Relaxed structures from a DFT study of Sn on Si's site at the C core of the basal 90° Shockley partial in SiC (P63mc)

They can include metastable forms and reference structures, such as a clean host or a free molecule. Learned potentials proposed many of the starting structures, and made any amorphous part.

The defect in the dipole's cell (C448Si447Sn, charge -1, net moment 1 μB), relaxed in r2SCAN:
896
Lattice="19.5304 -20.1947 -1.4829 17.7455 20.1947 1.5496 0 0 12.3107" pbc="T T T"
C 7.013 -2.958 -0.097
Si 5.297 -2.287 -0.101
C 19.106 -17.971 -0.024
Si 20.902 -17.347 -0.027
C 20.987 -15.451 -0.005
C 15.692 -15.427 -0.005
Si 17.464 -14.804 -0.001
Si 22.777 -14.823 0.001
C 17.502 -12.91 0.016
C 22.817 -12.917 0.024
Si 15.737 -12.281 0.018
Si 21.043 -12.284 0.022
Si 26.389 -12.301 0.047
C 10.43 -10.423 0.024
C 15.738 -10.4 0.034
C 21.053 -10.389 0.038
Si 13.964 -9.786 0.034
Si 19.273 -9.76 0.04
Si 24.62 -9.739 0.047
C 8.649 -7.96 0.004
Si 10.424 -7.37 0.036
C 31.814 -5.315 0.033
Si 6.937 -4.849 -0.038
Si 28.18 -4.562 0.039
C 33.739 -2.812 0.004
C 28.17 -2.593 0.013
Si 31.969 -2.146 -0.006
C 26.4 -10.387 0.05
C 13.944 -7.907 0.05
C 19.251 -7.864 0.056
C 24.616 -7.825 0.059
C 29.974 -7.819 0.052
Si 15.698 -7.263 0.058
Si 21.023 -7.228 0.06
Si 26.4 -7.168 0.061
C 10.418 -5.523 0.059
C 15.647 -5.379 0.08
C 20.968 -5.338 0.077
C 26.384 -5.251 0.071
Si 12.144 -4.83 0.08
Si 17.394 -4.73 0.083
Si 22.738 -4.689 0.082
C 12.092 -2.944 0.126
C 17.279 -2.837 0.104
C 22.617 -2.799 0.104
Si 15.486 -2.222 0.117
Si 20.793 -2.186 0.102
Si 26.217 -2.064 0.109
C 15.258 -0.336 0.143
C 20.567 -0.304 0.116
Si 18.767 0.321 0.113
Si 10.329 -2.43 0.155
C 25.814 -0.222 0.232
Si 13.434 0.276 0.194
Si 24.037 0.363 0.153
C 9.919 -0.601 0.462
C 8.366 -0.606 1.221
C 2.899 -0.322 1.437
C 29.64 -0.191 1.377
Si 4.711 0.287 1.394
C 4.941 2.185 1.436
Si 18.245 -17.335 1.518
C 23.658 -15.466 1.537
C 18.331 -15.442 1.534
Si 14.833 -14.782 1.537
Si 20.111 -14.812 1.537
Si 7.767 -7.358 1.535
C 7.78 -5.499 1.517
C 4.428 -2.896 1.458
C 31.003 -2.758 1.544
Si 7.901 -2.412 1.455
Si 2.705 -2.22 1.461
Si 34.669 -2.185 1.537
Si 29.21 -2.037 1.521
C 34.883 -0.293 1.51
Si 36.68 0.331 1.515
Si 31.415 0.382 1.466
C 31.59 2.273 1.517
Si 6.776 2.818 1.461
Si 33.36 2.878 1.526
Si 28.166 3.01 1.535
C 6.816 4.714 1.509
C 28.179 4.864 1.549
Si 29.948 5.442 1.548
Si 10.431 10.447 1.544
C 15.8 12.309 1.532
C 21.1 12.279 1.534
Si 17.584 12.929 1.529
Si 22.873 12.882 1.534
Si 12.242 12.98 1.531
C 17.644 14.821 1.51
C 22.91 14.761 1.51
Si 19.433 15.446 1.503
Si 14.099 15.487 1.509
C 19.552 17.345 1.474
Si 17.808 17.993 1.478
C 14.859 -12.898 1.554
C 20.154 -12.913 1.557
C 25.487 -12.93 1.581
Si 13.092 -12.28 1.555
Si 18.384 -12.284 1.558
Si 23.712 -12.286 1.569
C 13.09 -10.412 1.569
C 18.39 -10.395 1.575
C 23.725 -10.383 1.582
Si 11.314 -9.816 1.566
Si 16.615 -9.768 1.576
Si 21.942 -9.75 1.581
Si 27.293 -9.737 1.593
C 11.305 -7.954 1.576
C 16.59 -7.878 1.594
C 21.928 -7.848 1.596
C 27.297 -7.812 1.597
Si 13.056 -7.306 1.591
Si 18.353 -7.244 1.598
Si 23.708 -7.204 1.6
Si 29.08 -7.161 1.59
C 13.022 -5.432 1.616
C 18.296 -5.357 1.617
C 23.665 -5.308 1.616
C 29.093 -5.23 1.58
Si 9.548 -4.936 1.6
Si 14.755 -4.757 1.623
Si 20.055 -4.713 1.62
Si 30.925 -4.654 1.57
Si 25.446 -4.638 1.619
C 19.933 -2.821 1.639
C 25.347 -2.744 1.646
Si 18.128 -2.202 1.643
Si 23.485 -2.152 1.646
C 10.512 2.09 1.645
C 15.937 2.201 1.642
C 21.245 2.228 1.629
C 26.43 2.385 1.621
Si 12.307 2.771 1.644
Si 17.701 2.835 1.629
Si 22.988 2.871 1.626
C 12.24 4.677 1.601
C 17.614 4.725 1.603
C 22.92 4.757 1.6
Si 8.631 5.308 1.564
Si 14.024 5.333 1.6
Si 19.38 5.362 1.598
Si 24.666 5.421 1.59
C 8.638 7.235 1.555
C 13.994 7.241 1.576
C 19.339 7.255 1.578
C 24.643 7.295 1.575
C 29.955 7.315 1.564
Si 12.208 7.873 1.569
Si 17.56 7.877 1.574
Si 22.87 7.887 1.575
Si 28.18 7.912 1.566
C 12.208 9.784 1.551
C 17.55 9.768 1.555
C 22.856 9.76 1.56
Si 15.777 10.407 1.551
Si 21.09 10.391 1.554
Si 26.398 10.371 1.564
C 9.567 -3.113 1.663
C 14.655 -2.863 1.654
Si 12.872 -2.264 1.676
C 17.917 -0.318 1.655
C 23.201 -0.279 1.682
Si 16.108 0.307 1.673
Si 21.413 0.336 1.656
C 12.587 -0.378 1.759
Si 26.633 0.528 1.807
Si 10.714 0.182 1.892
Si 7.504 0.203 2.762
C 5.62 -0.365 2.88
Si 28.816 0.539 2.886
Si 6.935 -4.863 3.046
C 7.012 -2.992 2.997
Si 5.334 -2.262 2.975
C 32.247 -0.263 3.015
Si 2.056 0.32 2.977
Si 34.036 0.347 3.045
C 7.686 2.11 2.971
C 2.241 2.213 2.992
Si 4.056 2.829 2.984
Si 5.927 5.354 3.043
C 20.286 14.799 3.047
Si 22.066 15.409 3.046
Si 16.777 15.464 3.046
C 16.896 17.361 3.023
C 19.105 -17.97 3.054
Si 20.901 -17.345 3.052
C 15.692 -15.426 3.073
C 20.985 -15.45 3.073
Si 17.463 -14.804 3.076
Si 22.776 -14.824 3.078
C 17.502 -12.909 3.094
C 22.816 -12.918 3.102
Si 15.737 -12.281 3.096
Si 21.042 -12.285 3.1
Si 26.39 -12.304 3.125
C 10.429 -10.423 3.102
C 15.738 -10.4 3.111
C 21.053 -10.39 3.116
C 26.401 -10.388 3.128
Si 13.964 -9.786 3.111
Si 19.273 -9.76 3.117
Si 24.62 -9.74 3.124
C 8.649 -7.959 3.08
C 13.943 -7.906 3.127
C 19.251 -7.864 3.134
C 24.617 -7.826 3.136
C 29.974 -7.82 3.13
Si 10.423 -7.368 3.115
Si 15.698 -7.263 3.135
Si 21.023 -7.228 3.138
Si 26.401 -7.168 3.138
C 10.416 -5.52 3.139
C 26.384 -5.251 3.149
C 31.814 -5.315 3.111
Si 28.18 -4.562 3.117
C 33.738 -2.812 3.082
C 28.17 -2.593 3.091
Si 31.968 -2.146 3.072
C 34.209 2.238 3.063
C 29.009 2.395 3.057
Si 9.547 2.696 3.138
Si 30.765 2.936 3.061
C 9.53 4.633 3.117
C 14.936 4.71 3.144
C 20.274 4.735 3.141
C 25.545 4.825 3.129
C 30.815 4.813 3.083
Si 11.323 5.301 3.131
Si 16.711 5.352 3.138
Si 22.032 5.376 3.135
Si 27.301 5.456 3.096
C 11.312 7.225 3.108
C 16.672 7.251 3.116
C 21.995 7.263 3.116
C 27.295 7.32 3.103
Si 9.533 7.876 3.095
Si 14.886 7.873 3.112
Si 20.221 7.879 3.114
Si 25.52 7.903 3.111
C 9.538 9.796 3.083
C 14.883 9.773 3.093
C 20.207 9.764 3.096
C 25.511 9.766 3.104
Si 13.106 10.421 3.088
Si 18.438 10.4 3.091
Si 23.739 10.378 3.096
C 13.127 12.331 3.072
C 18.457 12.295 3.071
C 23.74 12.252 3.078
Si 14.92 12.946 3.069
Si 20.233 12.912 3.069
C 14.976 14.84 3.051
C 15.646 -5.379 3.157
C 20.968 -5.339 3.155
Si 12.142 -4.826 3.158
Si 17.394 -4.729 3.16
Si 22.738 -4.689 3.159
C 12.088 -2.94 3.204
C 17.278 -2.837 3.181
C 22.618 -2.799 3.182
Si 10.324 -2.416 3.228
Si 15.485 -2.221 3.194
Si 20.794 -2.186 3.179
Si 26.217 -2.064 3.186
C 15.258 -0.336 3.221
C 20.567 -0.304 3.193
Si 18.768 0.321 3.191
Si 24.037 0.363 3.231
C 13.247 2.17 3.195
C 18.603 2.214 3.171
C 23.863 2.257 3.169
Si 15.021 2.817 3.177
Si 20.357 2.848 3.164
Si 25.572 2.958 3.158
C 25.814 -0.222 3.309
Si 13.434 0.277 3.27
C 9.908 -0.58 3.531
C 8.315 -0.559 4.191
Si 4.759 0.289 4.449
C 4.438 -2.881 4.528
Si 7.893 -2.396 4.519
Si 2.713 -2.218 4.534
C 2.93 -0.321 4.498
C 29.639 -0.191 4.454
Si 31.414 0.383 4.543
C 4.939 2.183 4.513
Si 6.778 2.772 4.519
C 17.998 19.89 4.539
Si 18.244 -17.334 4.595
C 23.659 -15.469 4.613
C 18.33 -15.441 4.612
Si 14.833 -14.782 4.615
Si 20.11 -14.811 4.615
C 14.859 -12.897 4.632
C 20.153 -12.912 4.635
Si 13.092 -12.28 4.633
Si 18.384 -12.284 4.636
Si 23.713 -12.29 4.645
C 13.09 -10.412 4.646
Si 11.314 -9.816 4.644
Si 7.769 -7.36 4.614
C 7.782 -5.504 4.597
Si 30.925 -4.654 4.647
C 31.002 -2.758 4.621
Si 34.668 -2.185 4.615
Si 29.209 -2.037 4.599
C 34.882 -0.292 4.589
Si 36.679 0.332 4.594
C 31.59 2.273 4.594
Si 33.359 2.878 4.604
Si 28.166 3.01 4.613
C 6.82 4.683 4.574
C 28.179 4.864 4.626
Si 8.628 5.293 4.639
Si 29.948 5.442 4.626
C 8.637 7.225 4.632
C 29.955 7.315 4.642
Si 12.205 7.868 4.646
Si 28.18 7.912 4.643
C 12.207 9.781 4.628
C 17.551 9.769 4.633
C 22.856 9.761 4.638
Si 10.431 10.446 4.621
Si 15.777 10.407 4.628
Si 21.09 10.391 4.632
Si 26.398 10.371 4.641
C 15.8 12.308 4.61
C 21.1 12.278 4.612
Si 17.584 12.929 4.607
Si 22.872 12.878 4.613
Si 12.242 12.98 4.609
C 17.644 14.821 4.588
C 22.909 14.753 4.591
Si 19.433 15.447 4.582
Si 14.099 15.487 4.587
C 19.551 17.343 4.555
Si 17.807 17.993 4.558
C 25.489 -12.939 4.654
C 18.39 -10.395 4.653
C 23.727 -10.385 4.659
Si 16.615 -9.768 4.654
Si 21.943 -9.751 4.659
Si 27.293 -9.737 4.67
C 11.305 -7.954 4.654
C 16.59 -7.878 4.671
C 21.929 -7.849 4.674
C 27.297 -7.812 4.675
Si 13.056 -7.305 4.668
Si 18.353 -7.244 4.675
Si 23.708 -7.204 4.678
Si 29.08 -7.161 4.667
C 13.022 -5.431 4.692
C 18.296 -5.357 4.694
C 23.665 -5.308 4.693
C 29.093 -5.23 4.657
Si 9.544 -4.926 4.676
Si 14.755 -4.757 4.7
Si 20.055 -4.713 4.697
Si 25.446 -4.638 4.696
C 9.56 -3.095 4.74
C 14.655 -2.863 4.73
C 19.933 -2.821 4.716
C 25.347 -2.744 4.723
Si 18.128 -2.202 4.72
Si 23.485 -2.152 4.724
C 17.918 -0.318 4.732
Si 16.11 0.307 4.749
Si 21.413 0.336 4.734
C 10.512 2.084 4.724
C 15.938 2.201 4.72
C 21.245 2.228 4.707
C 26.43 2.384 4.698
Si 12.305 2.769 4.721
Si 17.702 2.835 4.707
Si 22.988 2.871 4.704
C 12.238 4.673 4.679
C 17.614 4.725 4.681
C 22.92 4.757 4.677
Si 14.022 5.332 4.676
Si 19.381 5.362 4.676
Si 24.666 5.421 4.667
C 13.992 7.24 4.653
C 19.339 7.255 4.655
C 24.643 7.294 4.653
Si 17.56 7.877 4.652
Si 22.87 7.887 4.652
Si 12.873 -2.265 4.752
C 12.584 -0.38 4.835
C 23.201 -0.279 4.76
Si 26.633 0.528 4.885
Si 10.713 0.181 4.966
Si 7.493 0.207 5.812
C 5.62 -0.363 5.96
Si 2.073 0.319 6.045
Si 28.815 0.539 5.964
C 7.685 2.107 6.047
C 19.105 -17.97 6.13
Si 20.901 -17.344 6.127
C 20.985 -15.45 6.149
Si 6.937 -4.861 6.12
C 7.014 -2.987 6.068
Si 5.335 -2.26 6.054
Si 31.967 -2.146 6.15
C 32.245 -0.263 6.092
Si 34.034 0.347 6.122
C 2.243 2.212 6.067
C 34.208 2.239 6.141
C 29.009 2.394 6.135
Si 4.056 2.826 6.06
Si 30.765 2.936 6.139
Si 5.931 5.338 6.113
C 13.127 12.33 6.15
C 18.458 12.296 6.149
Si 14.92 12.945 6.146
Si 20.235 12.913 6.147
C 14.976 14.84 6.129
C 20.29 14.802 6.125
Si 22.071 15.416 6.12
Si 16.777 15.464 6.123
C 16.895 17.36 6.101
C 15.692 -15.426 6.151
Si 17.463 -14.804 6.154
Si 22.775 -14.824 6.154
C 17.502 -12.909 6.172
C 22.816 -12.918 6.178
Si 15.737 -12.281 6.173
Si 21.042 -12.285 6.177
Si 26.39 -12.303 6.198
C 10.43 -10.424 6.179
C 15.738 -10.4 6.189
C 21.053 -10.389 6.194
C 26.401 -10.388 6.204
Si 13.964 -9.786 6.189
Si 19.273 -9.76 6.195
Si 24.62 -9.74 6.201
C 8.651 -7.961 6.158
C 13.944 -7.907 6.204
C 19.251 -7.864 6.211
C 24.617 -7.826 6.214
C 29.974 -7.82 6.207
Si 10.423 -7.366 6.191
Si 15.698 -7.263 6.212
Si 21.023 -7.228 6.215
Si 26.401 -7.168 6.216
C 10.415 -5.516 6.214
C 15.647 -5.38 6.234
C 20.968 -5.338 6.232
C 26.384 -5.251 6.227
C 31.813 -5.315 6.188
Si 12.143 -4.827 6.235
Si 17.395 -4.73 6.237
Si 22.738 -4.689 6.237
Si 28.18 -4.562 6.194
C 33.737 -2.813 6.159
C 28.17 -2.593 6.168
C 18.603 2.214 6.249
C 23.863 2.257 6.247
Si 9.547 2.691 6.215
Si 20.357 2.848 6.242
Si 25.572 2.958 6.236
C 9.529 4.628 6.196
C 14.936 4.709 6.221
C 20.274 4.735 6.218
C 25.545 4.825 6.207
C 30.815 4.813 6.161
Si 11.322 5.298 6.208
Si 16.711 5.352 6.215
Si 22.032 5.376 6.213
Si 27.302 5.456 6.173
C 11.311 7.222 6.186
C 16.671 7.25 6.194
C 21.995 7.263 6.194
C 27.295 7.32 6.181
Si 9.532 7.872 6.171
Si 14.886 7.873 6.189
Si 20.221 7.879 6.191
Si 25.52 7.903 6.188
C 9.538 9.794 6.16
C 14.883 9.772 6.17
C 20.207 9.763 6.174
C 25.512 9.765 6.181
Si 13.106 10.419 6.165
Si 18.439 10.4 6.169
Si 23.739 10.377 6.174
C 23.741 12.251 6.156
C 12.09 -2.941 6.281
C 17.28 -2.837 6.258
C 22.618 -2.798 6.259
Si 10.327 -2.414 6.304
Si 15.487 -2.222 6.269
Si 20.793 -2.186 6.257
Si 26.217 -2.064 6.264
C 15.259 -0.336 6.297
C 20.567 -0.304 6.271
Si 13.437 0.275 6.344
Si 18.768 0.321 6.268
Si 24.037 0.363 6.308
C 13.246 2.168 6.272
Si 15.02 2.817 6.254
C 25.814 -0.222 6.387
C 9.91 -0.578 6.595
C 8.324 -0.561 7.222
C 29.639 -0.191 7.533
Si 4.76 0.288 7.53
C 4.436 -2.882 7.603
Si 7.895 -2.398 7.591
Si 2.712 -2.218 7.61
C 2.932 -0.321 7.575
Si 31.413 0.382 7.621
C 4.94 2.182 7.592
Si 6.777 2.773 7.595
C 6.82 4.683 7.65
C 19.554 17.346 7.629
Si 17.81 17.994 7.633
C 18.008 19.89 7.611
Si 18.245 -17.335 7.672
C 23.658 -15.466 7.689
C 18.331 -15.442 7.69
Si 14.833 -14.782 7.693
Si 20.111 -14.812 7.692
C 14.859 -12.897 7.71
C 20.154 -12.913 7.713
C 25.487 -12.928 7.727
Si 13.092 -12.28 7.711
Si 18.384 -12.284 7.714
Si 23.711 -12.285 7.721
C 13.09 -10.412 7.724
C 18.39 -10.395 7.73
C 23.725 -10.382 7.736
Si 11.314 -9.816 7.721
Si 16.615 -9.768 7.731
Si 21.942 -9.75 7.736
Si 27.293 -9.737 7.747
C 11.305 -7.954 7.729
C 16.59 -7.878 7.748
Si 7.769 -7.362 7.69
Si 13.057 -7.307 7.744
Si 29.08 -7.161 7.745
C 7.783 -5.507 7.671
C 29.093 -5.23 7.735
Si 30.925 -4.654 7.725
C 31.002 -2.758 7.699
Si 34.668 -2.185 7.691
Si 29.209 -2.037 7.677
C 34.881 -0.292 7.662
Si 36.677 0.332 7.665
C 31.59 2.273 7.672
Si 33.359 2.878 7.681
Si 28.166 3.009 7.69
C 28.18 4.864 7.704
Si 8.628 5.292 7.715
Si 24.666 5.421 7.745
Si 29.948 5.442 7.704
C 8.637 7.225 7.71
C 13.992 7.24 7.731
C 19.339 7.255 7.733
C 24.643 7.294 7.73
C 29.955 7.314 7.719
Si 12.205 7.868 7.723
Si 17.56 7.877 7.729
Si 22.87 7.886 7.73
Si 28.18 7.911 7.721
C 12.207 9.781 7.705
C 17.551 9.769 7.711
C 22.856 9.76 7.715
Si 10.431 10.446 7.698
Si 15.777 10.407 7.706
Si 21.09 10.391 7.709
Si 26.399 10.37 7.719
C 15.8 12.308 7.688
C 21.1 12.278 7.689
Si 17.584 12.929 7.684
Si 22.873 12.879 7.69
Si 12.242 12.979 7.686
C 17.644 14.822 7.665
C 22.91 14.757 7.667
Si 19.434 15.448 7.658
Si 14.098 15.487 7.664
C 21.928 -7.848 7.751
C 27.297 -7.812 7.752
Si 18.353 -7.244 7.753
Si 23.707 -7.204 7.755
C 13.025 -5.434 7.768
C 18.296 -5.357 7.772
C 23.665 -5.308 7.771
Si 9.545 -4.926 7.753
Si 14.757 -4.758 7.777
Si 20.055 -4.713 7.775
Si 25.446 -4.638 7.774
C 9.564 -3.093 7.817
C 14.66 -2.865 7.806
C 19.933 -2.821 7.794
C 25.347 -2.745 7.801
Si 12.88 -2.269 7.827
Si 18.128 -2.203 7.798
Si 23.485 -2.152 7.801
C 17.917 -0.318 7.81
C 23.201 -0.279 7.838
Si 16.108 0.306 7.827
Si 21.412 0.336 7.812
C 10.514 2.079 7.802
C 15.937 2.2 7.797
C 21.245 2.228 7.784
C 26.43 2.384 7.776
Si 12.305 2.768 7.798
Si 17.701 2.835 7.784
Si 22.988 2.871 7.781
C 12.237 4.672 7.757
C 17.614 4.724 7.758
C 22.92 4.757 7.755
Si 14.022 5.331 7.754
Si 19.38 5.361 7.753
C 12.592 -0.385 7.908
Si 10.73 0.172 8.032
Si 26.633 0.528 7.963
Si 7.505 0.203 8.848
C 5.625 -0.369 9.048
Si 28.815 0.539 9.042
C 7.003 -3.008 9.131
Si 5.332 -2.269 9.132
Si 2.053 0.32 9.113
C 7.686 2.108 9.128
C 2.242 2.213 9.143
Si 4.056 2.829 9.138
C 19.106 -17.971 9.208
Si 20.902 -17.347 9.205
C 20.987 -15.451 9.228
C 15.692 -15.427 9.228
Si 17.464 -14.804 9.232
Si 22.777 -14.823 9.232
C 17.502 -12.91 9.25
C 8.65 -7.96 9.237
Si 6.931 -4.873 9.192
C 33.738 -2.812 9.236
C 28.17 -2.593 9.246
Si 31.968 -2.146 9.227
C 32.247 -0.263 9.17
Si 34.036 0.347 9.199
C 34.209 2.238 9.218
C 29.009 2.395 9.213
Si 30.765 2.936 9.216
C 30.815 4.813 9.239
Si 5.926 5.357 9.182
Si 9.533 7.875 9.248
C 9.538 9.796 9.237
C 14.883 9.772 9.247
Si 13.106 10.421 9.241
Si 18.439 10.4 9.246
C 13.127 12.331 9.227
C 18.457 12.296 9.226
C 23.741 12.25 9.233
Si 14.92 12.945 9.223
Si 20.234 12.913 9.224
C 14.976 14.84 9.206
C 20.289 14.802 9.201
Si 22.069 15.414 9.196
Si 16.777 15.464 9.2
C 16.894 17.36 9.176
C 22.817 -12.917 9.256
Si 15.737 -12.281 9.251
Si 21.043 -12.284 9.255
Si 26.389 -12.301 9.276
C 10.43 -10.423 9.257
C 15.738 -10.4 9.267
C 21.053 -10.389 9.271
C 26.4 -10.387 9.282
Si 13.964 -9.786 9.266
Si 19.273 -9.76 9.273
Si 24.62 -9.739 9.279
C 13.944 -7.907 9.282
C 19.251 -7.864 9.289
C 24.616 -7.825 9.291
C 29.973 -7.819 9.285
Si 10.424 -7.368 9.267
Si 15.698 -7.264 9.29
Si 21.023 -7.228 9.293
Si 26.4 -7.168 9.294
C 10.419 -5.519 9.288
C 15.647 -5.38 9.312
C 20.968 -5.338 9.31
C 26.384 -5.251 9.304
C 31.814 -5.315 9.266
Si 12.149 -4.834 9.312
Si 17.394 -4.73 9.315
Si 22.738 -4.689 9.315
Si 28.18 -4.562 9.272
C 17.279 -2.838 9.336
C 22.617 -2.799 9.337
Si 15.486 -2.223 9.349
Si 20.793 -2.186 9.335
Si 26.217 -2.064 9.342
C 20.567 -0.304 9.349
Si 18.767 0.32 9.346
C 13.245 2.168 9.35
C 18.602 2.213 9.326
C 23.863 2.257 9.324
Si 9.548 2.693 9.292
Si 15.02 2.816 9.332
Si 20.357 2.848 9.32
Si 25.572 2.958 9.313
C 9.529 4.63 9.274
C 14.936 4.709 9.298
C 20.274 4.735 9.296
C 25.545 4.825 9.285
Si 11.322 5.3 9.286
Si 16.711 5.351 9.293
Si 22.032 5.376 9.291
Si 27.302 5.456 9.251
C 11.312 7.224 9.264
C 16.671 7.25 9.271
C 21.995 7.263 9.272
C 27.295 7.32 9.258
Si 14.886 7.873 9.266
Si 20.221 7.878 9.269
Si 25.52 7.903 9.266
C 20.207 9.763 9.251
C 25.512 9.765 9.259
Si 23.739 10.377 9.251
C 12.108 -2.953 9.356
Si 10.355 -2.431 9.377
C 15.257 -0.337 9.376
Si 13.434 0.274 9.423
Si 24.037 0.363 9.386
C 25.813 -0.222 9.465
C 9.955 -0.601 9.65
C 8.417 -0.656 10.14
Si 7.915 -2.431 10.63
C 2.894 -0.322 10.636
C 29.64 -0.191 10.61
Si 4.704 0.285 10.595
C 4.425 -2.897 10.673
Si 2.703 -2.221 10.682
C 34.883 -0.293 10.742
Si 36.68 0.331 10.745
Si 31.415 0.382 10.699
C 4.943 2.185 10.672
C 31.59 2.273 10.75
Si 6.776 2.83 10.665
C 6.814 4.721 10.714
C 22.906 14.748 10.742
C 17.643 14.821 10.742
Si 19.432 15.446 10.735
Si 14.099 15.487 10.742
C 19.549 17.343 10.703
Si 17.806 17.993 10.708
C 17.997 19.89 10.682
Si 18.245 -17.335 10.75
C 23.66 -15.466 10.768
C 18.332 -15.442 10.767
Si 14.833 -14.782 10.77
Si 20.112 -14.813 10.77
C 14.859 -12.898 10.787
C 20.154 -12.913 10.79
C 25.489 -12.93 10.81
Si 13.092 -12.28 10.788
Si 18.384 -12.285 10.792
Si 23.712 -12.286 10.8
C 13.09 -10.412 10.802
C 18.39 -10.395 10.808
C 23.726 -10.383 10.814
Si 11.314 -9.816 10.799
Si 16.615 -9.768 10.809
Si 21.942 -9.75 10.814
Si 27.292 -9.736 10.825
C 11.305 -7.955 10.807
C 16.59 -7.878 10.827
C 21.928 -7.848 10.829
C 27.297 -7.812 10.83
Si 7.768 -7.359 10.77
Si 13.057 -7.308 10.824
Si 18.353 -7.244 10.831
Si 23.707 -7.203 10.833
Si 29.08 -7.16 10.823
C 7.782 -5.501 10.751
C 13.024 -5.435 10.849
C 23.665 -5.308 10.849
C 29.093 -5.23 10.813
Si 9.551 -4.936 10.83
Si 30.925 -4.654 10.803
C 31.003 -2.758 10.777
Si 34.669 -2.185 10.77
Si 29.21 -2.037 10.754
Si 33.36 2.878 10.759
Si 28.166 3.01 10.768
C 12.239 4.675 10.834
C 17.614 4.725 10.836
C 22.92 4.757 10.833
C 28.18 4.864 10.782
Si 8.631 5.308 10.791
Si 14.023 5.332 10.831
Si 19.38 5.362 10.831
Si 24.666 5.421 10.823
Si 29.948 5.442 10.781
C 8.639 7.235 10.786
C 13.993 7.241 10.808
C 19.339 7.255 10.811
C 24.643 7.294 10.808
C 29.955 7.315 10.797
Si 12.208 7.873 10.8
Si 17.56 7.877 10.807
Si 22.87 7.887 10.808
Si 28.18 7.912 10.798
C 12.208 9.784 10.782
C 17.55 9.768 10.788
C 22.856 9.76 10.793
Si 10.431 10.447 10.776
Si 15.777 10.407 10.783
Si 21.089 10.39 10.787
Si 26.398 10.371 10.798
C 15.8 12.308 10.765
C 21.098 12.276 10.767
Si 17.584 12.929 10.762
Si 22.871 12.874 10.766
Si 12.242 12.98 10.764
C 18.296 -5.357 10.85
Si 14.756 -4.758 10.856
Si 20.055 -4.713 10.853
Si 25.446 -4.638 10.852
C 9.58 -3.108 10.889
C 14.659 -2.865 10.887
C 19.933 -2.821 10.872
C 25.347 -2.745 10.879
Si 12.877 -2.27 10.908
Si 18.127 -2.203 10.876
Si 23.485 -2.152 10.879
C 17.917 -0.318 10.888
C 23.201 -0.279 10.915
Si 16.108 0.306 10.905
Si 21.412 0.336 10.89
C 10.505 2.083 10.883
C 15.937 2.2 10.875
C 21.245 2.228 10.862
C 26.43 2.384 10.854
Si 12.305 2.769 10.876
Si 17.701 2.835 10.862
Si 22.988 2.871 10.859
C 12.588 -0.384 10.992
Si 26.633 0.528 11.04
Si 10.723 0.175 11.113
Sn 7.458 0.237 11.901
C 5.417 -0.417 12.131
Si 28.816 0.539 12.12
C 32.248 -0.263 12.248
Si 2.062 0.316 12.202
C 2.243 2.21 12.223
C 7.708 2.322 12.218
Si 4.056 2.828 12.218
Si 34.037 0.347 12.278
C 34.209 2.238 12.296
C 29.01 2.395 12.29
Si 30.765 2.936 12.294
C 30.815 4.813 12.316
Si 5.929 5.353 12.27
Si 27.301 5.456 12.329
C 11.318 7.235 12.342
C 16.671 7.251 12.349
C 21.995 7.263 12.349
C 27.295 7.32 12.336
Si 9.535 7.878 12.327
Si 14.886 7.873 12.344
Si 20.221 7.879 12.347
Si 25.52 7.903 12.344
C 9.539 9.798 12.315
C 14.882 9.773 12.325
C 20.207 9.763 12.329
C 25.511 9.766 12.337
Si 13.106 10.421 12.32
Si 18.438 10.4 12.324
Si 23.739 10.378 12.33
C 13.127 12.331 12.305
C 18.456 12.295 12.304
C 23.74 12.252 12.311
Si 14.92 12.946 12.301
Si 20.233 12.911 12.302
C 14.976 14.84 12.284
C 20.285 14.799 12.279
Si 22.065 15.407 12.27
Si 16.777 15.464 12.278
C 16.896 17.361 12.255
C 13.246 2.17 12.427
C 18.602 2.214 12.404
C 23.863 2.257 12.402
Si 9.565 2.75 12.375
Si 15.02 2.817 12.409
Si 20.357 2.848 12.397
Si 25.572 2.958 12.391
C 9.547 4.668 12.351
C 14.936 4.71 12.376
C 20.274 4.735 12.374
C 25.545 4.825 12.363
Si 11.332 5.318 12.364
Si 16.711 5.352 12.371
Si 22.032 5.376 12.368
C 18.002 19.889 13.767
